Task: estimate the DFT (r2SCAN) result for InGa5As5Sb (P3m1, No. 156).
Answer: volume 25 Å³/atom